DFT results

Compound & Symmetry & System & Theory & Remark & Relaxation volume in charge state +2 with the Fermi level at the valence band maximum [Å3] & Relaxation volume for q = +2, E_F at the CBM [Å3] & Strain derivative of the defect formation energy, dE_f/dε, for biaxial tension in the (001) plane, q = +2, E_F at the VBM [meV/%] & Formation energy strain slope, uniaxial tension ∥ [100], q = +2, E_F − E_VBM = 0 [meV/%] \\
\hline
monoclinic HfZrO₄ & Pc, monoclinic & defect pair of a native O interstitial and a native O interstitial (Oᵢ–Oᵢ), ordered phase of the alloy, minimum-energy defect configuration at each q & HSE06 & not checked against measurements & 17.9 & 21.4 & -278 & -131 \\